crystal	space group	theory	mean atomic volume [Å3/atom]
GaFe₄Hf₃	R3̄m	HSE	14.3
GaNiPd₂	P4/mmm	GGA-PBEsol	13.3